Computed values

Al$_{3}$Sc (#221), B trapped at a vacancy of Sc | PBEsol on rescaled r2SCAN geometries (remark: not checked against measurements; a site further from the vacancy may bind it more) | log10 of the vacancy-to-host-atom ratio at which half of the boron is trapped at 100 °C: -1.7 | log10 of the vacancy-to-host-atom ratio at which half of the boron is trapped at 400 °C: -1.5 | log10 of the vacancy-to-host-atom ratio at which half of the boron is trapped at 800 °C: -1.4
interstitial H in amorphous In-Ga-Zn oxide (In:Ga:Zn = 2:1:1), charge +1, as a hydroxyl whose O is bonded to In at 2.10 Å, In at 2.17 Å, In at 2.27 Å, with the next O 1.78 Å from H | r2SCAN (remark: a learned potential made the glass; this method's wavenumbers just missed their lab check) | O-H stretching vibration wavenumber without anharmonic correction: 3107 cm^-1 | R_O-H: 0.997 Å | net Bader charge of H: 0.61 e